When Nb2TaC3 [P-6m2] is calculated with PET-OMat-S (machine-learned potential) (remark: without LO-TO splitting), the highest zone-center phonon is 621 cm-1.

We ran PET-OMAD-S (machine-learned potential) on GeGaSbSe4 [I-4m2] (remark: without LO-TO splitting) and found that its highest zone-center phonon is 218 cm-1.